Computed values

* Mg2Hg2SSe3 (space group P3m1): MACE-MPA-0 (machine-learned potential) E_f -0.73 eV atom⁻¹
* trigonal AgTlGeH6 (space group P312): HSE06 hybrid DFT E_f 0.43 eV atom⁻¹
* cubic AgSnSb (space group F-43m): HSE06 hybrid DFT (remark: doubtful: it includes the strain energy of another functional's geometry) E_f 0.10 eV atom⁻¹
* SrPd2SiSb (space group I4mm): DFT (PBEsol) E_f -0.78 eV atom⁻¹
* wurtz-stannite AgCd2GaSe4: HSE06 hybrid DFT E_f -0.67 eV atom⁻¹
* Cd5ZnS5Se (space group P3m1): PET-MAD-S 1.6 (machine-learned potential) E_f -0.84 eV atom⁻¹
* SnGe2C (space group R3m): BEEF-vdW E_f 0.48 eV atom⁻¹
* rhombohedral Ga4Al3P3Sb4 (space group R3m): PET-OMAD-S (machine-learned potential) E_f -0.20 eV atom⁻¹
* rhombohedral GaGeSi6 (space group R3): OFR2 (remark: doubtful: it includes the strain energy of another functional's geometry) E_f 0.18 eV atom⁻¹
* orthorhombic ordered In1.5Al0.5P (space group Ibam): PET-OMAD-S (machine-learned potential) E_f -0.02 eV atom⁻¹
* tetragonal YAg3P (space group P4mm): r2SCAN meta-GGA E_f -0.42 eV atom⁻¹
* orthorhombic TiNbGaAl (space group Pmmm): MACE-MPA-0 (machine-learned potential) E_f -0.40 eV atom⁻¹
* monoclinic Ta4V4AlSn3 (space group P2/m): r2SCAN+D3(BJ) E_f 0.00 eV atom⁻¹
* tetragonal La5Te (space group P4/mmm): DFT (PBEsol) E_f -0.42 eV atom⁻¹
* Re2MoS5Te (space group Cm): rVV10 E_f -0.47 eV atom⁻¹
* monoclinic TlCdFBr2 (space group P2_1/m): r2SCAN+rVV10 E_f -1.54 eV atom⁻¹
* rhombohedral ordered Hg0.5Zn0.5Se0.5Te0.5 (space group R3m): mBEEF E_f -0.37 eV atom⁻¹
* orthorhombic TiO2 (space group Ibam): MACE-MPA-0 (machine-learned potential) E_f -3.17 eV atom⁻¹; vs lab value: TiO2 (phase not stated): formation enthalpy -938.7 kJ/mol, or -3.243 eV/atom (298 K)
* rhombohedral KNCO (space group R3m): vdW-DF2 E_f -1.23 eV atom⁻¹
* trigonal Ta2WNb2C5 (space group P3m1): optB88-vdW (remark: doubtful: it includes the strain energy of another functional's geometry) E_f -0.26 eV atom⁻¹
* orthorhombic Ta3MoAsP3 (space group Amm2): r2SCAN-L (remark: doubtful: it includes the strain energy of another functional's geometry) E_f -0.75 eV atom⁻¹
* trigonal CaAlSnH (space group P3m1): DFT-LDA E_f -0.52 eV atom⁻¹
* monoclinic Ba5SnS6 (space group C2/m): WC E_f -2.02 eV atom⁻¹
* NbZn2Mg (space group P4/mmm): optB86b-vdW E_f -0.07 eV atom⁻¹
* rhombohedral MgLa2HfO6 (space group R-3): optB86b-vdW (remark: doubtful: it includes the strain energy of another functional's geometry) E_f -3.62 eV atom⁻¹
* rhombohedral SrCdC2N4 (space group R-3m), 1 + 1 superlattice: optB88-vdW (remark: doubtful: it includes the strain energy of another functional's geometry) E_f -0.56 eV atom⁻¹
* cubic Pd7Hg (space group Fm-3m): PET-MAD-S 1.6 (machine-learned potential) E_f -0.06 eV atom⁻¹
* orthorhombic Mo2Pb3Sb (space group Fmm2): AM05 (remark: doubtful: it includes the strain energy of another functional's geometry) E_f 0.29 eV atom⁻¹
* In6Sb2Se3S (space group Amm2): DFT (PBEsol) E_f -0.32 eV atom⁻¹
* hexagonal SrIr3Ga2 (space group P6/mmm): rev-vdW-DF2 E_f -0.40 eV atom⁻¹
* tetragonal Y2HfInN (space group P4/mmm): DFT (PBEsol) E_f -0.99 eV atom⁻¹
* trigonal Sn2PtTe6 (space group P-3m1): rev-vdW-DF2 E_f -0.18 eV atom⁻¹